TASK predicts that CaPdAgGa (R3m) (on the lattice of CaPdCuGa) has a theoretical E_g of 0.00 eV.
r2SCAN meta-GGA predicts that orthorhombic CsF7LuY (Amm2) has an ε_s of 7.5.
rev-vdW-DF2 gives tetragonal Ca2GaIr2Si (P4mm) a DOS near E_F (about ±0.4 eV) of 0.411 states/eV per atom.
PBEsol+SOC predicts that tetragonal PdTa (P4/nmm) (-1.5% biaxial strain in the (001) plane) (remark: doubtful) has an avg. Fermi velocity v_F of 4.289 10⁵ m/s.